formula; case; theory; remark; binding energy E_b of the rhodium 3d5/2 level with respect to the Fermi energy after calibration to one experimental line [eV]; Rh 3d5/2 relative binding energy (substrate line set to zero) [eV]
adsorbate-free Rh(111); "surface Rh atom (bonded to 9 Rh, and to Cl and Zr of the adsorbate; 0.1 Å above the adsorbate-free surface's top heavy atom; one of 3 alike) beside intact adsorbed ZrCl4, at a coverage of 1.01/nm²"; PBEsol ΔSCF on r2SCAN+rVV10 geometries; its lab check passed, but had no case like this; 306.92; -0.30